Simulation summary

When intermetallic LaNi₃Zn₉ [C2/m, No. 12] is calculated with r²SCAN, the mean La Bader volume is 20.6 Å^3, the mean Ni Bader volume is 13.6 Å^3 and the mean Zn Bader volume is 14.3 Å^3.

We ran r2SCAN+rVV10 on TiSeS [P2/m, No. 10] and found that its mean Ti Bader volume is 9.1 Å^3, its mean Se Bader volume is 27.9 Å^3 and its mean S Bader volume is 25.2 Å^3.

We ran r²SCAN on intermetallic Ba₂PtGa [P2₁/m, No. 11] and found that its mean Ba Bader volume is 31.6 Å^3, its mean Pt Bader volume is 37.1 Å^3 and its mean Ga Bader volume is 30.2 Å^3.

When intermetallic BaSrBi [F4̄3m, No. 216] is calculated with r2SCAN+rVV10, the mean Ba Bader volume is 35.5 Å^3, the mean Sr Bader volume is 27.4 Å^3 and the mean Bi Bader volume is 71.8 Å^3.

We ran r2SCAN+rVV10 on SrCuTe₂Se₄ [I4̄2m, No. 121] and found that its mean Sr Bader volume is 20.4 Å^3, its mean Cu Bader volume is 14.5 Å^3, its mean Te Bader volume is 28.6 Å^3 and its mean Se Bader volume is 29.1 Å^3.

We ran r²SCAN on Y4Pt3Ga [Pmm2] and found that its mean Y Bader volume is 15.8 Å^3, its mean Pt Bader volume is 30.1 Å^3 and its mean Ga Bader volume is 26.4 Å^3.

We ran r2SCAN+rVV10 on GdYCBr₂ [P3m1, No. 156] and found that its mean Gd Bader volume is 16.6 Å^3, its mean Y Bader volume is 14.5 Å^3, its mean C Bader volume is 20.9 Å^3 and its mean Br Bader volume is 34.0 Å^3.

We ran r²SCAN on TlTaWO₆ (thallium tantalum tungsten oxide) [Ima2, No. 46] and found that its mean Tl Bader volume is 33.9 Å^3, its mean Ta Bader volume is 9.0 Å^3, its mean W Bader volume is 8.9 Å^3 and its mean O Bader volume is 14.7 Å^3.

We ran r²SCAN on WFeB₄ (tungsten iron boride) [P6̄m2, No. 187] and found that its mean W Bader volume is 12.6 Å^3, its mean Fe Bader volume is 9.7 Å^3 and its mean B Bader volume is 7.5 Å^3.

When TmRh₃C (thulium rhodium carbide) [Pm3̄m, No. 221] is calculated with r²SCAN, the mean Tm Bader volume is 13.3 Å^3, the mean Rh Bader volume is 16.4 Å^3 and the mean C Bader volume is 7.5 Å^3.

When intermetallic La₃Pd₂PtIn₃ [P6̄2m, No. 189] is calculated with r²SCAN, the mean La Bader volume is 22.7 Å^3, the mean Pd Bader volume is 26.4 Å^3, the mean Pt Bader volume is 26.1 Å^3 and the mean In Bader volume is 23.5 Å^3.

We ran r²SCAN on Tl₃RuBr₂F₆ [C2/m, No. 12] and found that its mean Tl Bader volume is 32.4 Å^3, its mean Ru Bader volume is 9.6 Å^3, its mean Br Bader volume is 38.9 Å^3 and its mean F Bader volume is 16.9 Å^3.